Computed values

Crystal; System; Method; Remark; Harmonic freq. (intensity-weighted avg.) [1/cm]
otherwise H-passivated (110) surface of Si; band of the bend of SiH bonded to three Si (6 modes per cell) at the reacting site after the step AsH3(g) → AsH2* + H* (at two bonded surface atoms (bare Si and bare Si)), slab model with a cell area of 1.3 nm²; rev-vdW-DF2; the product may have lower forms; 609